First-principles data

compound & symmetry & case & theory & remark & result \\
\hline
BeO & P6$_3$mc, No. 186 & wurtzite phase, under uniaxial tensile stress in the [2$\bar{1}$$\bar{1}$0] direction & r2SCAN & - & volume change (at 15% tensile strain) 7.9 %; volume change (at 17.5% tensile strain) 8.9 %; volume change (at 20% tensile strain) 9.8 % \\
amorphous In-Zn oxide (In:Zn = 1:3) & - & O atom (bonded to 1 In and 3 Zn; 2.62 Å from the defect) at an O vacancy holding one H (charge +1; as H on metal; the missing O was bonded to 1 In and 3 Zn; nearest metals In at 1.8 Å, Zn at 2.1 Å, Zn at 2.2 Å, Zn at 2.2 Å and In at 3.3 Å) & r2SCAN & such values missed their lab check; a learned potential made the glass & quadrupole coupling C_Q of ¹⁷O -1.51 MHz; field-gradient asymmetry η 0.79 \\
reaction PtCl2(CO)2* → PtCl(CO)2* + Cl* on Si-terminated PtSi(011) (axes b < a < c) precovered with 5.7 Cl per nm² & - & supercell area of 1.58 nm² & rev-vdW-DF2 & this method missed its lab check on clean surfaces' barriers; the saddle has no imaginary mode on a rigid slab; the surface itself rearranges; the saddle is mainly another motion than the bond's breaking & activation barrier from the adsorbed reactant 1.50 eV; energy of the transition state relative to the gas-phase reactant 1.08 eV \\
diamond (C) & - & Re on a lattice site (Re$_{\mathrm{C}}$), charge +1, spin 1, about Td symmetry, nucleus: C with 4 C at 1.53 to 1.55 Å, 4.38 Å from the atom with the most spin, mean of 12 alike & PBEsol on HSE06 geometries & - & isotropic ¹³C hyperfine coupling a 0.54 MHz; axial ¹³C hyperfine coupling b (A∥ = a + 2b) 0.22 MHz; net spin on the atom (in its Voronoi cell) 0.000 electrons \\
amorphous indium zinc oxide (2:1 In:Zn) with one O replaced by F & - & O site, d(O–Zn) = 1.89, 1.98 Å and d(O–In) = 2.15, 2.18 Å in the pristine structure & HSE06 (relaxed in HSE06) & a learned potential made the glass; not checked against measurements; one site in one model; one of its charges may have a lower form; includes a lasting rearrangement of the glass & transition level below conduction band (+1/-1) -1.31 eV \\
NbSi$_2$ & P6$_2$22, No. 180 & Li impurity, chemical-potential range limited by precipitation of the pure elements or by vacancies forming spontaneously, without other compounds as competing phases & PBEsol on r2SCAN geometries & the same calculation in r2SCAN missed its lab check & equilibrium activation energy of diffusion by Si vacancies, from its most stable site (Nb-rich) 2.54 eV; equilibrium activation energy of diffusion by Si vacancies, from its most stable site (Si-rich) 4.41 eV \\
indium zinc oxide (amorphous, 5 In per 1 Zn) & - & O atom (bonded to 3 In and 1 Zn; 3.85 Å from the defect) at an O vacancy holding one H (charge +1; as H on metal; the missing O was bonded to 3 In; nearest metals In at 1.9 Å, In at 2.0 Å, In at 2.1 Å, Zn at 3.5 Å and In at 3.5 Å) & r2SCAN & not checked against measurements; a learned potential made the glass; without the cell's charged background, about 0.2 eV higher per unit of positive charge; with the core hole its sign may differ & initial-state O 1s binding-energy shift (relative to its element's mean in the defect-free film) -0.04 eV; initial-state O 1s binding-energy shift (relative to the same atom without the defect) -0.09 eV \\
cubic Y$_2$O$_3$ & Ia$\bar{3}$, No. 206 & Al at the Y position (Al$_{\mathrm{Y}}$), Y site with O coordination number 6 and average bond distance 2.28 Å, supercell moment 0 μB for charge 0, 1 μB for charge -1 & HSE06 & such energies were too low in their lab check & vertical photoionization energy (electron release from charge -1) 1.64 eV \\
2H-MoTe2 (P63/mmc) with Os on 4.17% of the Mo sites (5.4×10²⁰ cm⁻³) & - & bulk layered crystal, periodic array of neutral dopants, at the undoped r2SCAN+rVV10 lattice, site symmetry mm2 & r2SCAN+rVV10 & not checked against measurements & lattice strain along c if the cell were freed -0.098 %; lattice strain perpendicular to c if the cell were freed 0.101 %; linear lattice strain per dopant density 0.64 Å³; computed change in the band gap from the dopants' lattice strain alone -0.008 eV \\
a-In–Ga–Zn–O with cation ratio In:Ga:Zn = 3:2:1 & - & Zn atom (neighbours O at 1.94, 1.94, 1.99 and 2.12 Å; nearest metal Ga at 3.03 Å), quenched, defect-free, sample ID 3 & HSE06 ΔSCF on r2SCAN geometries & not checked against measurements; a learned potential made the glass & core-level Zn 2p binding-energy shift (relative to its element's mean in the defect-free film) 0.19 eV \\
Si–Ge bond cleavage in Si(SiH$_3$)$_2$(OH)-GeH$_3$ (a cluster model of SiGe) by HF$_2$⁻ in aqueous solution & - & 3 extra explicit H2O, [etchant] = 1 M, associative pathway & r2SCAN-D4/SMD//B3LYP-D4 & this method missed its lab check; ωB97M-V's barriers for Ge and SiGe are far above those from measured etch rates & Gibbs energy barrier at 25 °C (largest rise from the reactants or any minimum reached first) 43.1 kJ/mol; log10 of the Eyring rate per bond in s⁻¹ (25 °C, 1 mol/L of etchant) 5.2 \\
GeO$_2$/Ge(001) stack & - & Ge atom (bonded to 3 Ge at 2.46 to 2.52 Å; 0.0 Å from the defect's centre; 0.6 Å into the Ge from the interface) at a Ge dangling bond (backed by three Ge) (charge -1; 0.6 Å into the Ge from the interface) in a stack & HSE06 ΔSCF & atoms' shifts narrowly missed their lab check; one small model of the interface & core-level Ge 2p binding-energy shift (relative to the mean line inside the Ge without the defect) -1.12 eV \\
a-In–Ga–Zn–O with cation ratio In:Ga:Zn = 2:1:1 & - & O atom (bonded to 1 In and 2 Zn; 3.85 Å from the defect) at an O vacancy (charge 0; the missing O was bonded to 3 In and 1 Zn; nearest metals Zn at 1.5 Å, In at 2.1 Å, In at 2.1 Å, In at 2.6 Å and In at 3.5 Å) & HSE06 on r2SCAN geometries & such values missed their lab check; a learned potential made the glass; it may ionize in a larger cell & quadrupole coupling C_Q of ¹⁷O 3.25 MHz \\
hydroxylated (0001) surface of α-Al$_2$O$_3$ with a bridging OH density of 15.3 nm⁻² & - & surface O atom (bonded to H and 2 Al, and to Ti of the adsorbate; level with the adsorbate-free surface's top heavy atom) beside the adsorbed product of the step O-H* + O-TiCl3* → (O)2TiCl2* + HCl (earlier: TiCl4 binds at O-H and loses Cl as HCl), adsorption density 0.73 nm⁻² & r2SCAN on r2SCAN+rVV10 geometries & the product may have lower forms & Bader charge of O (ground state) -1.46 e; Bader charge of O (with the core hole, counting its charge) -0.92 e \\
V_O + H near the interface of a-Al$_2$O$_3$ on a-SiO$_2$ & - & 5.2 Å deep in a-Al$_2$O$_3$, measured from interface 1 & HSE06 & one site in one model; this method missed its lab check & isotropic Al-27 hyperfine coupling of the atom with the most spin (charge state 0) 374.3 MHz \\
Ge-substituted BAs (F-43m, As-site dopant fraction 6.25%, dopant concentration 2.3×10²¹ cm⁻³) & - & periodic neutral impurities, r2SCAN lattice of the undoped host, spin-orbit coupling neglected & r2SCAN & the same calculation in HSE06 missed its lab check & optical effective mass (undoped host with as many holes in rigid bands) 0.379 m_e; unscreened plasma energy (undoped host with as many holes in rigid bands) 2.88 eV \\
the reaction Ru(EtCp)(dmpd)* + O* → Ru(EtCp)* + CH3C(CH2)CHC(CH3)CH2O* on Ru(0001) precovered with 5.0 O per nm² & - & 1.59 nm² cell, dmpd: 2,4-dimethylpentadienyl & RPBE//rev-vdW-DF2 & the path may rise further; only an estimate, as no saddle converged & activation barrier from the separately adsorbed reactants 2.40 eV \\
(100)-oriented NiO with a clean surface & - & reaction Ni* + 2 Htfac(g) → Ni vacancy holding 2 H + Ni(tfac)2(g) (tfac = trifluoroacetylacetonate) at a top Ni atom (originally bonded to 5 O), 1.38 nm² supercell & r2SCAN+rVV10 & this method missed its lab check on which materials etch; another spin state is close in energy & overall reaction energy per atom removed -0.09 eV \\
individual Co atom on the (100) surface of Pt & - & - & r2SCAN+rVV10 & - & distance to the nearest Pt atom (at its lowest site) 2.45 Å; height above the clean surface's outermost atom (at its lowest site) 1.43 Å; Bader charge (at its lowest site) 0.66 e; magnitude of its Hirshfeld spin moment (at its lowest site) 2.52 μB \\
Si$_{0.5}$Ge$_{0.5}$(100) 2×1 with a single H bonded to each dimer atom & - & etch step (*Ge)SiF3 + HF(g) + H2O(g) → *GeH + H2O(g) + SiF4(g) (HF breaking the last Si-Ge back bond, with H2O as the proton's relay; once the site has reacted with 2 HF), Si site with initial d(Si–F) = 1.58, 1.59, 1.59 Å and d(Si–Ge) = 2.37 Å, 1.22 nm² supercell & transition-state theory on ωB97M-V//r2SCAN+rVV10 with a CCSD(T) cluster correction & r2SCAN+rVV10 missed its lab check on barriers; a lower path may exist; one random arrangement of the alloy & log10 of the rate constant of crossing the barrier in s⁻¹ (from the adsorbed state, 25 °C) -12.0; log10 of the rate constant of crossing the barrier in s⁻¹ (from the adsorbed state, 250 °C) -2.3; log10 of the rate constant of crossing the barrier in s⁻¹ (from the adsorbed state, 600 °C) 2.8 \\
the gas-phase ligand exchange Ru(acac)2(CO)2 + SiH(CH3)3 → RuH(acac)(CO)2 + Si(CH3)3(OC(CH3)(CHC(CH3)(O))) & - & acac: acetylacetonate & transition-state theory with Eckart tunneling on ωB97M-V//ωB97X-D3(BJ) & not checked against measurements; part of the path wasn't followed, so the barrier may be higher & log10 of the rate constant in cm³ molecule⁻¹ s⁻¹ (100 °C, high-pressure limit) -26.2; log10 of the rate constant in cm³ molecule⁻¹ s⁻¹ (200 °C, high-pressure limit) -24.0; log10 of the rate constant in cm³ molecule⁻¹ s⁻¹ (300 °C, high-pressure limit) -22.5; log10 of the rate constant in cm³ molecule⁻¹ s⁻¹ (400 °C, high-pressure limit) -21.4 \\
a-In–Ga–Zn–O with cation ratio In:Ga:Zn = 3:1:1 & - & O atom (bonded to 1 In, 1 Ga and 1 Zn; 2.76 Å from the defect) at an O vacancy with one H 2.9 Å away (charge -1; as H on metal; the missing O was bonded to 2 In, 1 Ga and 1 Zn; the metals nearest to the vacant site are In at 1.4 Å, Ga at 1.7 Å, In at 2.5 Å, Zn at 2.5 Å and In at 3.6 Å) & r2SCAN & not checked against measurements; a learned potential made the glass; metals trap two of the electrons, and in HSE06 such forms are almost never as stable as charge +1; without the cell's charged background, about 0.2 eV higher per unit of positive charge; with the core hole its sign may differ & initial-state O 1s binding-energy shift (relative to its element's mean in the defect-free film) -0.43 eV; initial-state O 1s binding-energy shift (relative to the same atom without the defect) -0.02 eV \\
indium zinc oxide (amorphous, 1 In per 5 Zn) & - & Zn atom (bonded to 4 O; 3.51 Å from the defect) at interstitial H (charge +1; as a hydroxyl; nearest metals Zn at 2.2 Å, Zn at 2.4 Å, Zn at 2.4 Å, Zn at 2.7 Å and In at 2.7 Å) & r2SCAN & not checked against measurements; a learned potential made the glass; includes a lasting rearrangement of the glass; without the cell's charged background, about 0.2 eV higher per unit of positive charge; with the core hole its sign may differ & initial-state Zn 1s binding-energy shift (relative to its element's mean in the defect-free film) -0.01 eV; initial-state Zn 1s binding-energy shift (relative to the same atom without the defect) 0.03 eV \\
bare Co(0001) & - & ordered monolayer of the carboxylic acid C12H22O2 (R-COOH → RCOO* + ½ H2, R = undec-10-enyl), 4.76 molecules per nm², 1 per cell & rev-vdW-DF2 & this kind of calculation missed its lab check & monolayer thickness (from the uncoated surface's top atom to the molecules', not counting H) 14.6 Å \\
gas-phase ligand exchange between GeH$_4$ and BCl$_3$ to form GeH$_3$Cl and BHCl$_2$ & - & - & r2SCAN-D4//ωB97X-D3(BJ) & not checked against measurements & reaction enthalpy at 298 K 12.1 kJ/mol \\
zircon-type HfSiO$_4$ & - & complex formed by N at the O position and Ti at the Hf position (N$_{\mathrm{O}}$–Ti$_{\mathrm{Hf}}$), charge 0, spin 1/2, about Cs symmetry, nucleus: N with 1 Si at 1.73 Å, 1 Ti at 2.06 Å and 1 Hf at 2.31 Å, part of the defect and with the most spin & r2SCAN on HSE06 geometries & - & quadrupole coupling eQVzz/h of ¹⁴N 5.53 MHz; net spin on the atom (in its Voronoi cell) 0.855 electrons \\
O vacancy in the near-interface region of SiO$_2$ on strained Si$_{0.75}$Ge$_{0.25}$(001) (matched to Si) & - & 5.7 Å into the amorphous SiO2 from interface 1, total charge 0, reaction: Si-Si + a free H atom → Si• + H-Si, or a bridge of H & r2SCAN & one path at one site in one model; not checked against measurements & energy of the transition state relative to the neutral site alone and a free H atom -0.08 eV; energy of the final state relative to the neutral site alone and a free H atom -1.79 eV \\
GaAs & F$\bar{4}$3m, No. 216 & substitutional Fe on the Ga site at the Ga core of a Lomer dislocation, Burgers vector 1/2⟨110⟩, line along ⟨110⟩, glide plane (001), core structure: 5/7 ring, one defect per 16.0 Å of line & r2SCAN & the crystal between the cell's cores is strongly sheared & distance from Fe to its nearest atom (in the bulk, charge -1) 2.42 Å; Löwdin charge of Fe (in the bulk, charge -1) 0.96 e; Hirshfeld moment of Fe (in the bulk, charge -1) 3.33 μB \\
the gas-phase dissociative electron attachment e⁻ + Zr(OMe)4(PH3) → Zr(OMe)3(PH3)⁻ (as loosely held pieces) + OCH3 & - & - & ωB97M-V//ωB97X-D3(BJ) & not checked against measurements & thermochemical threshold energy at 0 K 4.48 eV \\
S-site-doped 2H-MoS$_2$ (P63/mmc) with an atomic ratio Te/(S + Te) of 1% (3.7×10²⁰ cm⁻³) & - & layered bulk, neutral dopants in a periodic supercell, undoped r2SCAN+rVV10 lattice parameters, without SOC & TASK on r2SCAN+rVV10 geometries & not checked against measurements & dopant scattering potential for electrons (rms matrix element times cell volume, between states 0.79 Å⁻¹ apart and 0.01 eV from the band edge) 2 eV Å³ \\
gaseous CI2 & - & name: diiodomethylene & binary-encounter-Bethe (BEB) theory on G0W0 levels//ωB97X-D3(BJ) & not checked against measurements & total electron-impact ionization cross section at 70 eV 12.9 Å²; total electron-impact ionization cross section at 100 eV 11.8 Å²; total electron-impact ionization cross section at 200 eV 8.61 Å²; total electron-impact ionization cross section at 500 eV 4.73 Å²; total electron-impact ionization cross section at 1000 eV 2.79 Å² \\
gaseous CrMe2 & - & name: dimethylchromium & binary-encounter-Bethe (BEB) theory on G0W0 levels//ωB97X-D3(BJ) & not checked against measurements & electron-impact ionization rate coefficient (Maxwellian electrons, kT = 2 eV) 5.4e-16 m³/s; electron-impact ionization rate coefficient (Maxwellian electrons, kT = 3 eV) 3.6e-15 m³/s; electron-impact ionization rate coefficient (Maxwellian electrons, kT = 5 eV) 2e-14 m³/s; electron-impact ionization rate coefficient (Maxwellian electrons, kT = 10 eV) 9.2e-14 m³/s \\